Within r2SCAN, cubic SrPdAu₄ (space group No. 216) is found to have a calculated energy band gap of 0.0 eV.